Simulation summary

We ran PET-OMat-S (machine-learned potential) on orthorhombic CrGeTe2 [Pnnm] and found that its V/N is 25.9 A^3/atom.
When trigonal NiAl2 [P-3m1] is calculated with DFT-PBEsol, the V/N is 13.5 A^3/atom.